Computed values

When orthorhombic CoPd5Pt6 (space group Immm) is calculated with r2SCAN, the average volume per atom is 14.9 Å³ per atom.